[transition-state theory on optB88-vdW//r2SCAN+rVV10] a-HfO2 with an OH site density of 6.7 sites/nm², reaction O-H* + Hf(NMe2)4 → O-Hf(NMe2)3* + HNMe2 (Hf(NMe2)4 = tetrakis(dimethylamido)hafnium) at a full inhibitor layer of 1-hexyne (bound by BuCCH + OH* → C6H9* + H2O; 5.0 per nm²), less one molecule per cell,, 10 Pa gas pressure, 1.19 nm² cell (remark: not checked against measurements; a surface atom is drawn up, over an unknown barrier; an unconfirmed saddle; one patch of a glass that a learned potential made; with estimated vibrations): Arrhenius activation energy Ea with the adsorbed state as initial state, T = 250 °C = 1.62 eV, log10(k/s⁻¹) from the adsorbed state at 250 °C = -5.7, log10 of the reverse rate constant in s⁻¹ at 250 °C = 7.2, log10 of the reaction probability per surface collision at 250 °C = -15.0
[transition-state theory on rev-vdW-DF2//r2SCAN+rVV10] bare W(110) slab, reaction Si(OH)(OtBu)3 → Si(OtBu)3* + OH* (Si(OH)(OtBu)3 = tris(tert-butoxy)(hydroxy)silane) at a full inhibitor layer of (dimethylamino)trimethylsilane (bound by SiMe3(NMe2) → SiC5H14N* + ½ H2; 2.0 per nm²), less one molecule per cell,, 10 Pa gas pressure, 1.48 nm² cell (remark: not checked against measurements; with estimated vibrations): Arrhenius activation energy Ea with the adsorbed state as initial state, T = 250 °C = 1.32 eV, log10(k/s⁻¹) from the adsorbed state at 250 °C = -1.2, log10 of the reverse rate constant in s⁻¹ at 250 °C = 2.3, log10 of the one-way (forward) rate per site in s⁻¹ at 250 °C, with no reverse reaction = -5.8
[transition-state theory on optB88-vdW//r2SCAN+rVV10] bare Ru(0001), reaction HfCp2Me2 → C12H15Hf* + H* (by C-H scission; HfCp2Me2 = bis(cyclopentadienyl)dimethylhafnium) at a full inhibitor layer of bis(dimethylamino)dimethylsilane (bound by SiMe2(NMe2)2 → SiC6H17N2* + ½ H2; 1.9 per nm²), 1.57 nm² cell, gas at 10 Pa (remark: not checked against measurements; an unconfirmed saddle; the inhibitors move aside, over an unknown barrier; with estimated vibrations): Arrhenius activation energy Ea with the adsorbed state as initial state, T = 250 °C = 1.62 eV, log10(k/s⁻¹) from the adsorbed state at 250 °C = -5.0, log10 of the reverse rate constant in s⁻¹ at 250 °C = 4.5, log10 of the reaction probability per surface collision at 250 °C = -16.1
[transition-state theory on r2SCAN+rVV10] bare Cu(111) slab, reaction MoO2(acac)2 → C10H13MoO6* + H* (by C-H scission; MoO2(acac)2 = bis(acetylacetonato)dioxomolybdenum), 10 Pa gas pressure, 1.48 nm² cell (remark: this method missed its lab check on sticking probabilities; from a constrained structure, not a true saddle; with estimated vibrations): Arrhenius activation energy Ea with the adsorbed state as initial state, T = 250 °C = 0.78 eV, log10 A (s⁻¹), reaction from the adsorbed state, 250 °C = 11.5, log10(k/s⁻¹) from the adsorbed state at 250 °C = 4.0, log10 of the reverse rate constant in s⁻¹ at 250 °C = 4.1, log10 of the reaction probability per surface collision at 250 °C = 0.0
[transition-state theory on r2SCAN+rVV10] bare TiN(100) slab, reaction C2H2N3* + H2 → triazole + H* at a full inhibitor layer of 1,2,4-triazole (bound by triazole → C2H2N3* + ½ H2; 5.6 per nm²), 10 Pa gas pressure, 1.78 nm² cell (remark: this method missed its lab check on layers' densities and losses; a higher saddle may lie on the way; the top comes before the co-reactant splits): Arrhenius activation energy Ea with the adsorbed state as initial state, T = 250 °C = 1.16 eV, log10 A (s⁻¹), reaction from the adsorbed state, 250 °C = 11.3, log10(k/s⁻¹) from the adsorbed state at 250 °C = 0.1, log10 of the reverse rate constant in s⁻¹ at 250 °C = 10.7, log10 of the reaction probability per surface collision at 250 °C = -16.9
[transition-state theory on optB88-vdW//r2SCAN+rVV10] α-cristobalite SiO2(101) with 4.9 Si-H per nm², reaction Si-H* + HfCp(NMe2)3 → Si-NMe2* + HfH(C5H5)(NMe2)2 (HfCp(NMe2)3 = (cyclopentadienyl)tris(dimethylamido)hafnium), 1.63 nm² cell, gas at 10 Pa (remark: r2SCAN+rVV10 missed its lab check on sticking probabilities): Arrhenius activation energy Ea with the adsorbed state as initial state, T = 250 °C = 0.85 eV, log10(k/s⁻¹) from the adsorbed state at 250 °C = 2.4, log10 of the reverse rate constant in s⁻¹ at 250 °C = 11.1, log10 of the reaction probability per surface collision at 250 °C = -9.5
[transition-state theory on optB88-vdW//r2SCAN+rVV10] a-Al2O3 with an OH site density of 7.2 sites/nm², reaction O-[C6H12BO2]* + MoO2Cl2 → O-MoO2Cl* + [C6H12BO2]Cl at a full inhibitor layer of pinacolborane (bound by HBpin + H* → BC6H12O2* + H2; 2.7 per nm²), 10 Pa gas pressure, 1.11 nm² cell (remark: not checked against measurements; an unconfirmed saddle; one patch of a glass that a learned potential made; the slab has a lower form; with estimated vibrations): Arrhenius activation energy Ea with the adsorbed state as initial state, T = 400 °C = 0.84 eV, log10(k/s⁻¹) from the adsorbed state at 400 °C = 5.3, log10 of the reverse rate constant in s⁻¹ at 400 °C = 10.7, log10 of the reaction probability per surface collision at 400 °C = -6.5